Relaxed structures from a DFT study of the As vacancy at the As core of the Frank partial of vacancy type in GaAs (F-43m)

They can include metastable forms and reference structures, such as a clean host or a free molecule. Learned potentials proposed many of the starting structures, and made any amorphous part.

The defect in the dipole's cell (As307Ga308, charge +1), relaxed in r2SCAN:
615
Lattice="21.3215 -21.2769 -1.8854 20.0624 21.2769 1.9412 0 0 16.0337" pbc="T T T"
Ga 26.286 -11.037 0.023
As 26.294 -8.581 0.026
Ga 21.704 -7.748 0.049
Ga 28.537 -7.607 -0.01
As 33.073 -7.444 0.019
Ga 35.28 -6.253 0.045
As 21.712 -5.303 0.049
As 28.516 -5.201 0.011
Ga 24.014 -4.543 0.034
As 7.995 -4.09 0.044
Ga 30.559 -3.875 0.023
As 35.284 -3.729 0.047
Ga 10.371 -3.465 0.002
Ga 3.361 -2.951 0.046
As 24.103 -2.108 0.035
Ga 29.543 -1.695 0.035
Ga 26.367 -1.226 0.017
Ga 13.061 -0.217 -0.001
As 19.109 -18.336 0.101
Ga 21.496 -17.574 0.108
As 21.585 -15.112 0.081
Ga 23.94 -14.332 0.068
Ga 16.947 -14.091 0.083
As 23.97 -11.871 0.05
As 17.002 -11.624 0.076
Ga 19.349 -10.94 0.067
Ga 12.434 -10.386 0.087
As 19.382 -8.49 0.063
As 12.451 -7.927 0.103
Ga 14.812 -7.345 0.077
Ga 7.906 -6.579 0.054
As 14.839 -4.903 0.086
Ga 17.189 -4.293 0.071
Ga 37.643 -2.845 0.058
As 17.217 -1.874 0.098
Ga 19.538 -1.165 0.069
As 3.505 -0.465 0.065
As 37.712 -0.349 0.056
Ga 9.463 7.598 1.759
As 9.531 10.049 1.85
As 7.359 6.206 1.946
As 14.11 7.61 1.905
As 16.314 11.016 1.942
Ga 11.688 11.349 1.896
Ga 27.46 -14.285 2.046
As 27.474 -11.783 2.038
Ga 29.674 -10.598 1.983
As 29.761 -8.142 2.014
Ga 25.153 -7.764 2.034
Ga 31.896 -6.769 2.025
As 25.156 -5.314 2.036
Ga 27.416 -4.388 2.02
As 31.892 -4.263 2.031
As 4.526 -3.82 2.043
Ga 6.916 -3.14 2.045
Ga 34.06 -2.926 2.044
As 27.733 -1.956 2.026
Ga 22.99 -1.246 2.043
As 7.198 -0.623 2.047
As 34.067 -0.3 2.044
Ga 4.828 0.326 2.041
Ga 31.872 0.998 2.033
As 22.978 1.181 2.043
Ga 25.288 1.955 2.031
As 4.969 2.829 2.033
As 32.156 3.482 2.026
Ga 34.541 4.038 2.029
As 25.296 4.362 2.026
Ga 27.642 4.934 2.024
Ga 20.792 5.302 2.032
As 34.653 6.526 2.019
As 27.726 7.368 2.01
As 20.851 7.741 1.987
Ga 30.105 7.873 2.014
Ga 23.167 8.489 1.995
Ga 16.345 8.573 1.955
As 30.13 10.332 2.008
As 23.204 10.936 1.984
Ga 25.547 11.631 1.994
Ga 18.62 11.864 1.962
As 25.598 14.087 1.988
As 18.644 14.321 1.955
Ga 20.985 15.107 1.971
As 21.052 17.568 1.967
As 22.688 -18.402 2.119
Ga 17.937 -17.484 2.102
As 25.122 -15.143 2.078
As 18.062 -15.004 2.087
Ga 20.422 -14.271 2.084
As 20.48 -11.808 2.07
As 13.549 -11.325 2.078
Ga 22.814 -11.039 2.056
Ga 15.899 -10.7 2.078
As 22.844 -8.582 2.051
As 15.923 -8.246 2.078
Ga 18.271 -7.608 2.067
As 8.973 -7.543 2.062
Ga 11.32 -6.93 2.073
As 18.294 -5.17 2.069
As 11.34 -4.436 2.089
Ga 20.609 -4.446 2.057
Ga 13.722 -3.966 2.071
As 20.681 -2.01 2.057
As 13.653 -1.541 2.09
Ga 16.06 -1.039 2.125
Ga 38.953 0.461 2.059
As 16.099 1.353 2.061
Ga 18.401 2.087 2.053
Ga 7.362 3.641 2.051
As 18.491 4.515 2.07
Ga 13.951 5.216 2.154
As 11.532 4.762 2.615
As 10.853 6.954 3.631
As 12.584 1.693 3.661
Ga 12.932 8.304 3.872
As 12.905 10.73 3.901
Ga 15.148 11.787 3.94
As 15.158 14.261 3.936
Ga 26.272 -11.035 4.041
As 26.286 -8.578 4.042
Ga 28.519 -7.583 4.02
As 33.078 -7.451 4.028
Ga 35.284 -6.252 4.05
As 28.507 -5.185 4.033
Ga 24.017 -4.543 4.043
Ga 30.56 -3.875 4.036
As 35.285 -3.728 4.047
Ga 3.366 -2.951 4.038
As 24.106 -2.109 4.046
Ga 29.546 -1.694 4.016
Ga 26.371 -1.228 4.04
As 3.507 -0.466 4.016
Ga 1.166 0.402 4.008
As 30.533 0.505 4.041
Ga 35.359 0.521 4.042
As 26.396 1.153 4.043
Ga 21.826 2.02 4.035
As 35.617 3.053 4.039
Ga 3.758 3.658 4.022
As 28.734 4.124 4.046
As 21.898 4.455 4.036
Ga 31.122 4.486 4.042
Ga 24.211 5.196 4.042
As 31.212 6.945 4.023
Ga 33.576 7.49 4.026
As 24.272 7.627 4.002
As 17.466 7.789 3.976
Ga 26.613 8.286 3.991
Ga 19.76 8.593 3.992
As 26.649 10.722 3.992
As 19.764 11.042 3.973
Ga 29.024 11.268 4.005
Ga 22.09 11.807 3.984
As 22.136 14.264 3.976
Ga 24.489 14.983 3.991
Ga 17.478 15.138 3.955
As 17.509 17.606 3.95
Ga 19.879 18.406 3.965
As 19.972 20.883 3.961
As 19.107 -18.339 4.11
Ga 21.494 -17.579 4.119
As 21.581 -15.116 4.092
Ga 23.934 -14.337 4.081
Ga 16.943 -14.097 4.088
As 23.961 -11.873 4.063
As 17 -11.63 4.078
Ga 19.346 -10.943 4.074
Ga 12.439 -10.378 4.065
As 19.381 -8.493 4.067
As 12.451 -7.921 4.051
Ga 21.704 -7.751 4.057
Ga 14.808 -7.332 4.077
Ga 7.863 -6.634 4.067
As 21.715 -5.306 4.056
As 14.83 -4.885 4.074
Ga 17.189 -4.315 4.079
As 7.903 -4.163 4.072
Ga 37.644 -2.844 4.065
As 17.243 -1.898 4.078
Ga 19.555 -1.162 4.057
As 37.711 -0.348 4.061
As 19.516 1.268 4.063
Ga 14.934 2.133 4.06
As 8.527 2.635 4.102
Ga 17.394 5.358 4.074
Ga 10.267 -3.639 4.194
Ga 12.66 -0.632 4.203
Ga 8.255 0.111 4.19
As 15.114 4.522 4.151
Ga 10.929 3.267 4.468
As 10.335 -1.228 4.848
Ga 28.611 1.833 4.799
Ga 9.539 7.413 5.71
As 9.584 9.932 5.808
Ga 29.709 -10.661 5.946
As 7.371 6.152 5.915
As 14.105 7.656 5.908
Ga 11.691 11.337 5.896
Ga 27.488 -14.308 6.039
As 27.488 -11.804 6.032
As 29.777 -8.189 6.002
Ga 25.15 -7.76 6.047
Ga 31.898 -6.781 6.032
As 25.157 -5.31 6.047
Ga 27.416 -4.381 6.042
As 31.894 -4.269 6.042
As 27.751 -1.952 6.04
Ga 22.977 -1.255 6.048
Ga 31.931 0.877 6.044
As 22.928 1.172 6.034
Ga 25.211 1.917 6.03
As 4.961 2.821 6.041
As 32.151 3.418 6.035
Ga 34.524 4.028 6.041
As 25.334 4.346 6.028
Ga 27.666 5.068 6.027
Ga 20.806 5.299 6.046
As 34.648 6.518 6.033
As 27.71 7.465 6.015
As 20.863 7.74 6.002
Ga 30.107 7.893 6.019
Ga 23.176 8.486 6.007
Ga 16.353 8.591 5.973
As 30.135 10.348 6.012
As 23.194 10.927 5.993
As 16.321 11.033 5.954
Ga 25.538 11.59 6.003
Ga 18.628 11.875 5.973
As 25.567 14.042 5.998
As 18.647 14.33 5.963
Ga 20.989 15.111 5.976
As 21.055 17.571 5.969
As 22.689 -18.405 6.13
Ga 17.934 -17.484 6.11
As 25.136 -15.148 6.082
As 18.058 -15.004 6.096
Ga 20.418 -14.272 6.092
As 20.477 -11.809 6.078
As 13.535 -11.305 6.085
Ga 22.81 -11.038 6.067
Ga 15.894 -10.713 6.079
As 22.842 -8.582 6.06
As 15.92 -8.264 6.069
As 8.973 -7.572 6.071
Ga 18.268 -7.624 6.073
Ga 11.359 -7.094 6.087
As 18.294 -5.191 6.072
As 11.41 -4.668 6.096
Ga 20.607 -4.457 6.06
Ga 13.743 -4.009 6.099
As 4.462 -3.858 6.054
Ga 6.827 -3.193 6.072
Ga 34.075 -2.947 6.055
As 20.667 -2.023 6.06
As 13.838 -1.561 6.139
Ga 16.193 -1.035 6.098
As 6.895 -0.67 6.09
As 34.126 -0.333 6.053
Ga 4.654 0.334 6.057
Ga 38.96 0.457 6.068
As 16.057 1.371 6.109
Ga 18.393 2.111 6.075
Ga 7.385 3.597 6.06
As 18.502 4.538 6.077
Ga 13.981 5.261 6.16
As 11.581 4.679 6.575
Ga 28.608 1.836 7.272
As 10.323 -1.231 7.366
As 10.869 6.882 7.649
Ga 12.928 8.301 7.887
As 12.899 10.729 7.911
As 15.157 14.267 7.947
Ga 26.286 -11.039 8.039
As 26.293 -8.583 8.044
Ga 28.541 -7.618 8.018
As 33.078 -7.465 8.039
As 28.518 -5.21 8.037
Ga 30.56 -3.881 8.047
Ga 10.27 -3.66 8.008
As 24.111 -2.108 8.046
Ga 26.372 -1.221 8.032
Ga 8.247 0.097 8.011
As 30.528 0.505 8.041
As 26.392 1.16 8.026
As 19.573 1.259 8.043
As 35.615 3.049 8.046
Ga 3.762 3.653 8.029
As 28.73 4.13 8.016
As 21.917 4.453 8.044
Ga 31.12 4.487 8.023
Ga 24.223 5.194 8.019
As 31.209 6.946 8.023
Ga 33.569 7.504 8.03
As 24.272 7.624 8.017
As 17.463 7.789 7.992
Ga 26.612 8.276 8.038
Ga 19.759 8.589 8.001
As 26.64 10.708 8.019
As 19.757 11.036 7.983
Ga 29.012 11.25 8.018
Ga 15.145 11.792 7.95
Ga 22.082 11.794 7.996
As 22.113 14.247 7.987
Ga 24.461 14.952 7.997
Ga 17.48 15.142 7.965
As 17.513 17.61 7.959
Ga 19.887 18.409 7.973
As 19.997 20.886 7.968
As 19.105 -18.338 8.117
Ga 21.49 -17.575 8.124
As 21.583 -15.113 8.096
Ga 23.939 -14.333 8.082
Ga 16.943 -14.093 8.098
As 23.968 -11.871 8.067
As 16.999 -11.627 8.087
Ga 19.346 -10.947 8.082
Ga 12.43 -10.397 8.105
As 19.382 -8.499 8.075
As 12.446 -7.941 8.12
Ga 21.703 -7.753 8.065
Ga 14.815 -7.387 8.078
Ga 7.862 -6.65 8.073
Ga 35.282 -6.261 8.067
As 21.715 -5.308 8.061
As 14.848 -4.954 8.074
Ga 24.015 -4.542 8.05
Ga 17.198 -4.335 8.08
As 7.903 -4.183 8.068
As 35.286 -3.734 8.067
Ga 3.353 -2.963 8.062
Ga 37.645 -2.848 8.077
As 17.259 -1.916 8.094
Ga 29.546 -1.697 8.053
Ga 19.572 -1.173 8.078
Ga 12.632 -0.723 8.111
As 3.49 -0.477 8.082
As 37.712 -0.351 8.075
Ga 1.157 0.399 8.053
Ga 35.359 0.517 8.067
Ga 21.87 2.019 8.051
As 8.555 2.628 8.104
Ga 17.404 5.358 8.088
Ga 15.019 2.148 8.197
As 15.105 4.541 8.166
Ga 10.927 3.4 8.547
As 12.668 1.623 8.955
Ga 9.521 7.393 9.733
As 9.588 9.911 9.806
As 7.368 6.122 9.921
As 14.091 7.667 9.93
Ga 11.694 11.319 9.915
Ga 27.481 -14.303 10.037
As 27.49 -11.805 10.034
Ga 29.729 -10.699 9.97
As 29.786 -8.217 10.013
Ga 31.9 -6.797 10.044
Ga 27.412 -4.386 10.036
As 31.896 -4.284 10.049
As 27.727 -1.954 10.043
Ga 25.301 1.957 10.047
As 4.969 2.801 10.045
As 32.152 3.481 10.043
Ga 34.538 4.038 10.047
As 25.295 4.364 10.045
Ga 27.642 4.932 10.042
As 34.649 6.526 10.037
As 27.724 7.365 10.028
As 20.852 7.743 10.018
Ga 30.103 7.869 10.031
Ga 23.166 8.481 10.02
Ga 16.346 8.589 9.988
As 30.124 10.326 10.024
As 23.19 10.923 10.005
As 16.314 11.03 9.965
Ga 25.529 11.602 10.013
Ga 18.622 11.869 9.984
As 25.56 14.048 10.005
As 18.642 14.325 9.975
Ga 20.982 15.104 9.99
As 21.045 17.564 9.986
As 22.684 -18.405 10.13
Ga 17.935 -17.483 10.119
As 25.133 -15.149 10.08
As 18.061 -15.003 10.104
Ga 20.422 -14.271 10.101
As 20.478 -11.808 10.088
As 13.546 -11.327 10.099
Ga 22.813 -11.04 10.073
Ga 15.9 -10.714 10.094
As 22.841 -8.582 10.068
As 15.926 -8.265 10.09
Ga 25.151 -7.764 10.05
As 8.961 -7.564 10.085
Ga 18.275 -7.628 10.081
Ga 11.31 -6.961 10.101
As 25.153 -5.314 10.053
As 18.307 -5.195 10.078
As 11.32 -4.472 10.12
Ga 20.618 -4.457 10.069
Ga 13.73 -4.131 10.083
As 4.498 -3.846 10.067
Ga 6.885 -3.198 10.084
Ga 34.06 -2.935 10.063
As 20.707 -2.021 10.064
As 13.719 -1.724 10.085
Ga 23.009 -1.248 10.056
Ga 16.105 -1.09 10.079
As 7.148 -0.697 10.103
As 34.064 -0.304 10.062
Ga 4.8 0.299 10.067
Ga 38.951 0.458 10.079
Ga 31.87 0.998 10.051
As 22.996 1.18 10.054
As 16.259 1.308 10.079
Ga 18.534 2.098 10.064
Ga 7.378 3.552 10.073
As 18.531 4.527 10.076
Ga 20.826 5.305 10.05
Ga 13.986 5.28 10.195
As 11.573 4.733 10.662
As 12.731 1.54 11.443
As 10.835 6.888 11.692
Ga 12.907 8.273 11.926
As 12.894 10.704 11.936
Ga 26.286 -11.044 12.045
As 26.292 -8.586 12.049
Ga 28.532 -7.607 12.01
As 28.514 -5.202 12.032
Ga 30.558 -3.878 12.045
As 17.282 -1.924 12.048
Ga 29.543 -1.697 12.036
As 3.503 -0.479 12.05
Ga 1.164 0.397 12.031
Ga 15.08 2.119 12.015
Ga 3.753 3.651 12.029
As 31.21 6.943 12.041
Ga 33.573 7.489 12.045
As 24.272 7.623 12.026
As 17.439 7.778 12.011
Ga 26.613 8.279 12.012
Ga 19.738 8.586 12.02
As 26.643 10.712 12.012
As 19.75 11.033 11.996
Ga 29.018 11.253 12.027
Ga 15.138 11.769 11.969
Ga 22.078 11.794 12.006
As 15.153 14.247 11.961
As 22.119 14.25 11.998
Ga 24.472 14.96 12.012
Ga 17.473 15.129 11.978
As 17.506 17.598 11.972
Ga 19.875 18.399 11.986
As 19.97 20.877 11.983
As 19.109 -18.337 12.126
Ga 21.496 -17.577 12.133
As 21.587 -15.115 12.105
Ga 23.945 -14.338 12.09
Ga 16.944 -14.096 12.108
As 23.969 -11.875 12.074
As 17 -11.629 12.101
Ga 19.346 -10.943 12.094
Ga 12.436 -10.379 12.09
As 19.38 -8.493 12.091
As 12.451 -7.92 12.082
Ga 21.703 -7.751 12.076
As 33.079 -7.474 12.051
Ga 14.82 -7.371 12.1
Ga 7.869 -6.63 12.093
Ga 35.28 -6.263 12.072
As 21.713 -5.306 12.077
As 14.852 -4.937 12.101
Ga 24.014 -4.543 12.061
Ga 17.204 -4.339 12.079
As 7.915 -4.156 12.109
As 35.284 -3.736 12.066
Ga 3.357 -2.964 12.066
Ga 37.642 -2.848 12.084
As 24.103 -2.109 12.069
Ga 19.585 -1.172 12.056
Ga 26.367 -1.227 12.061
Ga 12.72 -0.797 12.124
As 37.709 -0.35 12.08
As 30.53 0.502 12.06
Ga 35.358 0.52 12.058
As 26.392 1.154 12.066
As 19.572 1.258 12.087
Ga 21.868 2.019 12.057
As 8.543 2.608 12.115
As 35.615 3.053 12.055
As 28.731 4.122 12.066
As 15.162 4.509 12.142
As 21.902 4.453 12.066
Ga 31.12 4.485 12.061
Ga 24.212 5.194 12.067
Ga 17.428 5.348 12.084
Ga 10.28 -3.612 12.241
Ga 8.258 0.104 12.204
Ga 10.994 3.123 12.4
Ga 28.607 1.831 12.821
As 10.382 -1.174 12.879
Ga 9.544 7.317 13.823
As 9.608 9.86 13.837
Ga 29.711 -10.656 13.95
As 7.34 6.145 13.924
Ga 11.692 11.306 13.94
As 27.489 -11.798 14.046
As 29.777 -8.183 14.004
Ga 31.895 -6.774 14.042
Ga 27.418 -4.389 14.043
Ga 16.233 -1.054 14.047
As 4.946 2.822 14.041
Ga 27.665 5.066 14.048
As 13.987 7.487 13.961
As 27.712 7.463 14.036
As 20.854 7.731 14.019
Ga 30.108 7.89 14.04
Ga 16.244 8.496 14.007
Ga 23.168 8.483 14.027
As 30.134 10.345 14.035
As 23.192 10.924 14.012
As 16.282 10.963 13.98
Ga 25.537 11.591 14.022
Ga 18.592 11.835 13.996
As 25.57 14.045 14.019
As 18.63 14.3 13.986
Ga 20.973 15.092 13.999
As 21.045 17.556 13.992
As 22.691 -18.401 14.145
Ga 17.938 -17.482 14.127
As 25.134 -15.143 14.099
As 18.063 -15.002 14.113
Ga 20.424 -14.27 14.108
Ga 27.484 -14.301 14.069
As 20.481 -11.807 14.096
As 13.538 -11.304 14.105
Ga 22.816 -11.039 14.081
Ga 15.897 -10.709 14.106
As 22.845 -8.582 14.077
As 15.92 -8.26 14.109
Ga 25.155 -7.764 14.058
As 8.984 -7.558 14.094
Ga 18.267 -7.614 14.096
Ga 11.362 -7.061 14.115
As 25.157 -5.314 14.062
As 18.288 -5.178 14.1
As 11.425 -4.624 14.14
Ga 20.603 -4.452 14.081
As 31.892 -4.264 14.052
Ga 13.766 -4.013 14.105
As 4.481 -3.845 14.077
Ga 6.849 -3.152 14.106
Ga 34.074 -2.945 14.069
As 20.655 -2.018 14.088
As 27.749 -1.958 14.052
As 13.892 -1.584 14.11
Ga 22.968 -1.255 14.072
As 6.951 -0.625 14.147
As 34.125 -0.331 14.07
Ga 4.682 0.337 14.076
Ga 38.96 0.458 14.085
Ga 31.93 0.877 14.06
As 22.926 1.172 14.074
As 16.099 1.347 14.086
Ga 25.21 1.915 14.06
Ga 18.412 2.102 14.075
As 32.152 3.418 14.052
Ga 7.356 3.606 14.073
Ga 34.525 4.028 14.058
As 25.333 4.344 14.053
As 18.484 4.525 14.11
Ga 13.867 5.035 14.142
Ga 20.789 5.292 14.075
As 34.649 6.517 14.051
As 12.133 3.342 14.514
Ga 28.608 1.834 15.294
As 10.585 -0.976 15.415
As 10.71 6.836 15.866
As 12.88 10.653 15.948
Ga 8.401 0.222 16.009
As 26.393 1.155 16.05
Ga 3.763 3.659 16.043
As 28.732 4.128 16.034
Ga 31.122 4.487 16.041
Ga 24.214 5.194 16.04
As 31.212 6.946 16.042
Ga 33.572 7.505 16.049
As 24.274 7.624 16.033
As 17.409 7.693 16
Ga 12.838 8.191 15.955
Ga 19.709 8.543 16.01
As 26.646 10.716 16.037
As 19.739 11.002 15.999
Ga 29.017 11.26 16.038
Ga 15.116 11.755 15.971
Ga 22.068 11.781 16.012
As 15.146 14.241 15.966
As 22.115 14.24 16.005
Ga 24.467 14.961 16.017
Ga 17.468 15.128 15.983
As 17.508 17.601 15.977
Ga 19.882 18.404 15.992
As 19.995 20.883 15.989
Ga 1.165 0.403 16.066
As 30.529 0.505 16.058
Ga 35.36 0.52 16.083
As 19.53 1.266 16.085
Ga 14.673 1.797 16.087
Ga 21.836 2.017 16.082
As 8.573 2.844 16.106
As 35.619 3.051 16.062
As 21.904 4.451 16.07
Ga 17.275 5.232 16.123
Ga 26.613 8.281 16.056
Ga 10.703 4.348 16.226
As 14.978 4.289 16.182
